Within r2SCAN-D4//ωB97X-D3(BJ), the gas-phase abstraction Ir(MeCp)(chd) + F → Ir(cyclo[C(CH2)CHCHCHCH])(chd) + HF (chd: 1,3-cyclohexadiene) (remark: the same calculation in ωB97M-V missed its lab check on transition metals' reaction enthalpies) is found to have a heat of reaction ΔH at 298 K of -193.2 kJ/mol.